DFT results

formula  case  theory  remark  result
amorphous SiO2 with 4.1 OH per nm²  B atom (in BHO; bonded to O, and to 2 O of the surface) of the adsorbed product of the step O-H* + O-B(OH)2* → (O)2B(OH)* + H2O (earlier: BCl3 binds at O-H and loses Cl as HCl, then H2O replaces the grafted group's Cl with OH, releasing HCl (twice)), coverage 0.69 per nm²  HSE06 ΔSCF on r2SCAN+rVV10 geometries  its lab check passed, but had no case like this; one small patch, and a learned potential made the glass; the surface is metastable, as it has a lower form; the product may have lower forms  B 1s binding energy (referenced to the vacuum level of the adsorbate-free surface, calibrated to one measured line) 199.12 eV
bare Mo(110)  B atom (bonded to 3 H, and to 3 Mo of the surface) of intact adsorbed BH3, coverage 0.89 per nm²  PBEsol ΔSCF on r2SCAN+rVV10 geometries  its lab check passed, but had no case like this  B 1s binding energy (referenced to the Fermi level, calibrated to one measured line) 188.63 eV